Simulation summary

| crystal | case | method | remark | Rice-Wang change in work of separation per solute atom, solute at its most stable site on either fracture surface (negative if embrittling) [eV] |
|---|---|---|---|---|
| Mo (bcc) sigma-5 (310)[001] symmetric tilt boundary containing Ni | one impurity atom per 0.78 nm² | DFT (PBEsol) | only its sign in r2SCAN was checked against measurements | -0.75 |